First-principles data

With HSE06 ΔSCF on r²SCAN geometries, we obtain for amorphous Ga-Zn-O with Ga:Zn = 2:1 (defect-free) (remark: such values missed their lab check; a learned potential made the glass) a mean O 1s minus Ga 2p BE difference, change relative to crystalline β-Ga2O3 (average of 8 quenched samples) of -0.10 eV, a change in the mean binding-energy difference O 1s minus Ga 2p relative to crystalline β-Ga2O3, lowest of 8 quenched samples of -0.18 eV, a shift in mean E_B(O 1s) − E_B(Ga 2p) with respect to crystalline β-Ga2O3, largest of 8 quenched samples of -0.06 eV, a 1σ of Δ⟨E_B(O 1s) − E_B(Ga 2p)⟩ over 8 quenched samples of 0.04 eV, a change in mean BE difference (O 1s minus Zn 2p) relative to crystalline ZnO, 8-sample quench average of -0.02 eV and a shift of the mean BE(O 1s) − BE(Zn 2p) versus crystalline ZnO, minimum over 8 quenched samples of -0.10 eV.
With HSE06 ΔSCF on r²SCAN geometries, we obtain for an amorphous mixed oxide of indium, gallium and zinc in the atomic proportions 5:1:6 (defect-free) (remark: such values missed their lab check; a learned potential made the glass) a mean O 1s minus Ga 2p BE difference, change relative to crystalline β-Ga2O3 (average of 7 quenched samples) of -0.45 eV, a change in the mean binding-energy difference O 1s minus Ga 2p relative to crystalline β-Ga2O3, lowest of 7 quenched samples of -0.55 eV, a shift in mean E_B(O 1s) − E_B(Ga 2p) with respect to crystalline β-Ga2O3, largest of 7 quenched samples of -0.26 eV, a 1σ of Δ⟨E_B(O 1s) − E_B(Ga 2p)⟩ over 7 quenched samples of 0.1 eV, a change in mean BE difference (O 1s minus In 3d) relative to crystalline In2O3, 7-sample quench average of -0.06 eV and a shift of the mean BE(O 1s) − BE(In 3d) versus crystalline In2O3, minimum over 7 quenched samples of -0.11 eV.
With r²SCAN ΔSCF, we obtain for an amorphous mixed oxide of indium, gallium and zinc in the atomic proportions 3:2:1 (defect-free) (remark: such values missed their lab check; a learned potential made the glass) a mean O 1s minus Ga 2p BE difference, change relative to crystalline β-Ga2O3 (average of 8 quenched samples) of -0.36 eV, a change in the mean binding-energy difference O 1s minus Ga 2p relative to crystalline β-Ga2O3, lowest of 8 quenched samples of -0.42 eV, a shift in mean E_B(O 1s) − E_B(Ga 2p) with respect to crystalline β-Ga2O3, largest of 8 quenched samples of -0.28 eV, a 1σ of Δ⟨E_B(O 1s) − E_B(Ga 2p)⟩ over 8 quenched samples of 0.05 eV, a change in mean BE difference (O 1s minus In 3d) relative to crystalline In2O3, 8-sample quench average of 0.09 eV and a shift of the mean BE(O 1s) − BE(In 3d) versus crystalline In2O3, minimum over 8 quenched samples of 0.01 eV.